[rev-vdW-DF2] C2N2Te2 (P212121): density = 3.674 g/cm³, mean distance to the nearest neighbour = 1.475 Å, lattice constant a = 5.068 Å, lattice constant b = 6.510 Å, lattice constant c = 16.84 Å, mean distance from the Te site to its first shell of neighbours = 2.082 Å
[HSE06+D3] Ta2O5 (P-1): density = 7.665 g/cm³, mean distance to the nearest neighbour = 1.915 Å, lattice constant a = 3.811 Å, lattice constant b = 5.309 Å, lattice constant c = 5.720 Å, mean distance from the Ta site to its 4 nearest neighbours = 1.942 Å [experimental value: Ta2O5 (β (orthorhombic)): density = 8.18 g/cm³ (296 K)]
[DFT (PBEsol)] Sc3InN4 (Pm-3m), +2% isotropic strain within the (001) plane: density = 5.335 g/cm³, mean distance to the nearest neighbour = 2.234 Å, shortest distance from N to its first shell of neighbours = 2.234 Å, longest distance from N to its first shell of neighbours = 2.307 Å, strain normal to the (001) plane = -1.221 %
[r2SCAN meta-GGA] Be2SnPbAs4 (I-4): density = 5.855 g/cm³, mean distance to the nearest neighbour = 2.373 Å, lattice constant a = 5.657 Å, lattice constant c = 11.41 Å, mean distance from the As site to its 2 nearest neighbours = 2.280 Å
[DFT (PBEsol)] Co3Ga (Cmcm): density = 9.335 g/cm³, mean distance to the nearest neighbour = 2.383 Å, lattice constant b = 7.390 Å, lattice constant c = 3.670 Å, mean distance from the Ga site to its 10 nearest neighbours = 2.467 Å
[r2SCAN+D3(BJ)] C13H10N4S5 (C2): density = 1.617 g/cm³, mean distance to the nearest neighbour = 1.233 Å, lattice constant a = 21.54 Å, lattice constant b = 5.523 Å, lattice constant c = 6.919 Å, β of the conventional cell = 107.4 °
[r2SCAN meta-GGA] Cu2Al (I4/mmm): density = 6.934 g/cm³, mean distance to the nearest neighbour = 2.521 Å, lattice constant a = 3.005 Å, lattice constant c = 8.173 Å, mean distance from the Cu site to its 8 nearest neighbours = 2.522 Å
[r2SCAN+D3(BJ)] sulphur trioxide (SO3) (P-421c): density = 2.566 g/cm³, mean distance to the nearest neighbour = 1.455 Å, lattice constant a = 9.198 Å, lattice constant c = 4.898 Å, mean distance from the S site to its 2 nearest neighbours = 1.400 Å [experimental value: SO3 (phase not stated): density = 2.29 g/cm³ (298 K)]
[r2SCAN meta-GGA] Zr8Co6PdPt (P2/m): density = 8.377 g/cm³, mean distance to the nearest neighbour = 2.753 Å, lattice constant a = 7.952 Å, lattice constant b = 4.597 Å, lattice constant c = 7.968 Å, β of the conventional cell = 109.5 °
[r2SCAN meta-GGA] Hf2TaCo9 (R-3m): density = 12.07 g/cm³, mean distance to the nearest neighbour = 2.417 Å, lattice constant a = 4.680 Å, lattice constant c = 23.24 Å, mean distance from the Ta site to its 20 nearest neighbours = 2.936 Å
[HSE06 hybrid DFT] Tl2TeCl4Br2 (I4/mmm): density = 4.839 g/cm³, mean distance to the nearest neighbour = 2.818 Å, lattice constant a = 7.330 Å, lattice constant c = 10.70 Å, mean distance from the Tl site to its 12 nearest neighbours = 3.706 Å
[HSE06 hybrid DFT] Au2InAsSe4 (I-4): density = 6.778 g/cm³, mean distance to the nearest neighbour = 2.611 Å, lattice constant a = 6.069 Å, lattice constant c = 11.97 Å, mean distance from the In site to its 4 nearest neighbours = 2.620 Å
[r2SCAN meta-GGA] Hf5Pd2 (I4/mmm): density = 13.12 g/cm³, mean distance to the nearest neighbour = 2.891 Å, lattice constant a = 3.317 Å, lattice constant c = 25.43 Å, mean distance from the Hf site to its first shell of neighbours = 3.198 Å
[r2SCAN meta-GGA] VIr2 (Cmcm): density = 17.49 g/cm³, mean distance to the nearest neighbour = 2.651 Å, lattice constant a = 2.735 Å, lattice constant b = 13.99 Å, lattice constant c = 4.322 Å, mean distance from the V site to its 12 nearest neighbours = 2.691 Å
[rev-vdW-DF2] WTiS4 (P-6m2): density = 5.413 g/cm³, mean distance to the nearest neighbour = 2.422 Å, lattice constant a = 3.237 Å, lattice constant c = 12.17 Å, mean distance from the Ti site to its 6 nearest neighbours = 2.414 Å
[r2SCAN meta-GGA] Ti2Mo5Co (Pmmm): density = 8.743 g/cm³, mean distance to the nearest neighbour = 2.646 Å, lattice constant a = 3.140 Å, lattice constant b = 4.392 Å, lattice constant c = 8.738 Å, mean distance from the Ti site to its 14 nearest neighbours = 2.874 Å
[DFT (PBEsol)] Al2CoSn (P63/mmc): density = 6.088 g/cm³, mean distance to the nearest neighbour = 2.427 Å, lattice constant a = 4.422 Å, lattice constant c = 7.462 Å, mean distance from the Al site to its 11 nearest neighbours = 2.787 Å
[DFT (PBEsol)] Ga8Te3Se (Amm2): density = 6.211 g/cm³, mean distance to the nearest neighbour = 2.853 Å, lattice constant a = 6.073 Å, lattice constant b = 6.110 Å, lattice constant c = 14.69 Å, mean distance from the Ga site to its first shell of neighbours = 3.034 Å
[r2SCAN+D3(BJ)] SrCaSb4O8 (Cm): density = 5.142 g/cm³, mean distance to the nearest neighbour = 2.025 Å, lattice constant a = 19.20 Å, lattice constant b = 4.112 Å, lattice constant c = 6.126 Å, β of the conventional cell = 97.28 °
[r2SCAN meta-GGA] V6AlSn (P-3): density = 6.504 g/cm³, mean distance to the nearest neighbour = 2.475 Å, lattice constant a = 6.860 Å, lattice constant c = 8.483 Å
[DFT (PBEsol)] Ta3VAu2 (P1): density = 16.51 g/cm³, mean distance to the nearest neighbour = 2.735 Å, lattice constant a = 2.773 Å, lattice constant b = 5.511 Å, lattice constant c = 6.834 Å, mean distance from the Ta site to its first shell of neighbours = 2.918 Å
[r2SCAN meta-GGA] TiNiAl4 (I212121): density = 4.044 g/cm³, mean distance to the nearest neighbour = 2.557 Å, lattice constant a = 8.067 Å, lattice constant b = 8.963 Å, lattice constant c = 9.743 Å
[r2SCAN meta-GGA] CoAg6Al (P4/mmm) (remark: not the ground state): density = 9.271 g/cm³, mean distance to the nearest neighbour = 2.825 Å, lattice constant a = 4.103 Å, lattice constant c = 7.800 Å, mean distance from the Ag site to its 12 nearest neighbours = 2.854 Å
[r2SCAN meta-GGA] Mg2Mo3O8 (C2/m): density = 5.437 g/cm³, mean distance to the nearest neighbour = 2.008 Å, lattice constant b = 5.640 Å, mean distance from the Mo site to its 6 nearest neighbours = 2.035 Å
[r2SCAN meta-GGA] trivanadium silicide (V3Si) (I-42m): density = 5.697 g/cm³, mean distance to the nearest neighbour = 2.384 Å, lattice constant a = 9.344 Å, lattice constant c = 4.832 Å, mean distance from the V site to its first shell of neighbours = 2.694 Å [experimental value: V3Si (A15, Pm-3n): density = 5.71 g/cm³]
[DFT (PBEsol)] ScAg2Zn (Fm-3m): density = 7.978 g/cm³, mean distance to the nearest neighbour = 2.804 Å, lattice constant a = 6.475 Å, mean distance from the Ag site to its 8 nearest neighbours = 2.804 Å
[r2SCAN meta-GGA] VMoB2 (Amm2): density = 7.228 g/cm³, mean distance to the nearest neighbour = 2.047 Å, lattice constant a = 3.024 Å, lattice constant b = 3.102 Å, lattice constant c = 8.253 Å, mean distance from the Mo site to its 7 nearest neighbours = 2.318 Å
[r2SCAN meta-GGA] La4CoBi2 (Cmmm): density = 7.922 g/cm³, mean distance to the nearest neighbour = 2.922 Å, lattice constant a = 5.211 Å, lattice constant b = 17.07 Å, lattice constant c = 4.866 Å, shortest distance from Bi to another atom = 3.537 Å
[r2SCAN meta-GGA] Zr3Ni2Si3Ge (Cm): density = 6.490 g/cm³, mean distance to the nearest neighbour = 2.407 Å, lattice constant a = 9.729 Å, lattice constant b = 3.953 Å, lattice constant c = 7.710 Å, β of the conventional cell = 109.0 °
[HSE06 hybrid DFT] InHF2 (P63/mmc): density = 3.228 g/cm³, mean distance to the nearest neighbour = 1.555 Å, lattice constant a = 4.329 Å, lattice constant c = 9.752 Å, mean distance from the In site to its 6 nearest neighbours = 2.819 Å
[r2SCAN+rVV10] germanium monotelluride (GeTe) (I4/mmm): density = 6.260 g/cm³, mean distance to the nearest neighbour = 2.779 Å, lattice constant a = 4.197 Å, lattice constant c = 12.06 Å, mean distance from the Ge site to its 6 nearest neighbours = 2.959 Å [experimental value: GeTe (R3m): density = 6.19 g/cm³ (298 K)]
[r2SCAN+D3(BJ)] Pd2Te3 (R-3m): density = 8.429 g/cm³, mean distance to the nearest neighbour = 2.669 Å, lattice constant a = 4.037 Å, lattice constant c = 49.88 Å, mean distance from the Pd site to its 6 nearest neighbours = 2.682 Å